DFT results

[r²SCAN] Ag1 Mg5 Sn4 [P4/mmm, #123], neutral H interstitial, 40-atom cell, from the pure elements: energy of formation = 0.6 eV
[GGA-PBEsol] Cd1 Hg1 S1 Te1 [P3m1, #156], neutral vacant Hg site (site 1 of 3), 36-atom cell, from the pure elements: energy of formation = 1.3 eV
[PET-OMAD-S (machine-learned potential)] Au1 Ca2 Cu1 P2 [P-6m2, #187], neutral Au-on-Ca antisite defect, 24-atom cell, from the pure elements: energy of formation = 3.5 eV
[HSE] InGa3P3As [Amm2], neutral H interstitial, 32-atom cell, from the pure elements (remark: doubtful: it includes the strain energy of another functional's geometry): energy of formation = 2.2 eV
[MACE-MPA-0 (machine-learned potential)] sodium aurate [Cmcm, #63], neutral vacant Au site, 48-atom cell, from the pure elements: energy of formation = 2.4 eV
[GGA-PBEsol] KTlTeSe4 [Cm], neutral K vacancy, 28-atom cell, from the pure elements: energy of formation = 2.8 eV
[HSE] Ge2 N8 Si1 Sn3 [Cm, #8], neutral Ge-on-Sn antisite defect (4-fold site), 28-atom cell, from the pure elements (remark: doubtful: it includes the strain energy of another functional's geometry): energy of formation = -0.2 eV
[r²SCAN] SiO2 [Pmma], neutral O vacancy (site 1 of 4), 36-atom cell, Si-rich: energy of formation = 1.7 eV
[HSE] Nb1 Ta2 [I4/mmm, #139], neutral O interstitial, 27-atom cell, Nb-rich (remark: doubtful: it includes the strain energy of another functional's geometry): energy of formation = -4.3 eV
[HSE06+D3(BJ)] Cl3 Rh1 Te6 [R-3c, #167], neutral Te self-interstitial, 40-atom cell, from the pure elements (remark: doubtful: it includes the strain energy of another functional's geometry): energy of formation = 0.7 eV
[OFR2] Ca1 Ir4 Si2 [P42/mnm, #136], neutral vacant Ir site, 28-atom cell, from the pure elements (remark: doubtful: it includes the strain energy of another functional's geometry): energy of formation = 1.8 eV
[r²SCAN] Mg1 Sr5 Zn2 [Fmmm, #69], neutral vacant Mg site, 32-atom cell, from the pure elements: energy of formation = 0.5 eV
[GGA-PBEsol] C1 Mg2 Sc6 [Fm-3m, #225], neutral vacant Sc site, 36-atom cell, from the pure elements: energy of formation = 2.4 eV
[GGA-PBEsol] Ge5 La2 Pd3 [C2/c, #15], neutral Ge self-interstitial, 40-atom cell, from the pure elements: energy of formation = 3.0 eV
[GGA-PBEsol] Mg1 Rh5 Ta4 [P4/mmm, #123], neutral vacant Ta site (site 2 of 2), 40-atom cell, from the pure elements: energy of formation = 2.1 eV
[MACE-MPA-0 (machine-learned potential)] Au1 Mg2 Rh1 [Fm-3m, #225], neutral Rh-on-Mg antisite defect, 32-atom cell, from the pure elements: energy of formation = 1.6 eV